Calculated properties

1. bare TiO2 anatase (101), top Ti atom (originally bonded to 5 O) carrying 3 HCOO (the surface has 3 H on its O atoms), simulation cell with a 1.55 nm² cross-section parallel to the surface: r²SCAN+rVV10 (remark: a state may be metastable) Bader charge of the Ti atom 2.37 e, total Bader charge of the ligands -2.04 e, outward displacement of the Ti atom 0.33 Å, length of the Ti atom's shortest bond to the surface 1.91 Å, number of the Ti atom's remaining bonds to the surface 4
2. beta-Si3N4 (0001) (clean surface), N atom (in C3H8N; bonded to 2 C, and to Si of the surface) of the adsorbed product of the step Hf(NEtMe)4 → Hf(NEtMe)3* + NEtMe*, adsorption density 0.67 nm⁻²: PBEsol ΔSCF on r²SCAN+rVV10 geometries (remark: its lab check passed, but had no case like this; the surface is metastable, as it has a lower form; the product may have lower forms) core-level N 1s binding energy (from the vacuum level of the adsorbate-free surface, calibrated to one measured line) 403.60 eV, core-level N 1s binding-energy shift (relative to the substrate's own line) 0.79 eV